Computed values

compound; case; theory; remark; result
amorphous InGaZnO4 of low density (5.53 g/cm³); "H atom (neighbours Zn at 1.75 Å (which has 2 O), Zn at 1.77 Å (3 O); nearest O at 2.61 and 2.91 Å) at an O vacancy holding two H (charge +1; as two H on metals; the missing O was bonded to 1 Ga and 2 Zn; nearest metals Zn at 1.8 Å, Ga at 2.2 Å, Zn at 2.5 Å, Zn at 3.3 Å and Ga at 3.7 Å)"; LAK on r2SCAN geometries; "a learned potential made the glass; the structure isn't a minimum in HSE06; this form is never the stable one in HSE06"; N_s↑ − N_s↓ in the atom's PAW sphere 0.112 electrons
clean AlAs(110) surface; reaction Zn (adatom) + Al (top layer) → Zn (top layer) + Al (adatom) (an adatom's exchange into the top layer), 1.36 nm² cell; rev-vdW-DF2//r2SCAN+rVV10; not checked against measurements; "activation energy 1.52 eV; reverse activation energy 0.73 eV"
H occupying an interstitial site at the CsCl-type NiAl Σ5 (310)/[001] symmetric tilt grain boundary; 3.86 solute atoms per nm²; r²SCAN; -; "shortest H-Ni contact 1.66 Å; additional expansion perpendicular to the boundary plane vs. the clean boundary 0.07 Å"
adsorbed bromine atom on Si-terminated TiSi2(111) (C54 phase) in the presence of 18.4 preadsorbed Si atoms per nm²; 1.36 nm² cell; rev-vdW-DF2; "this method missed its lab check on clean surfaces; the surface itself rearranges; the layer rearranges into a lower form than its reference; an adsorbed state may be short-lived; the layer is metastable"; "energy of adsorption (negative = exothermic) -3.55 eV; change in adsorption energy relative to the clean surface (positive = weaker binding) -0.69 eV"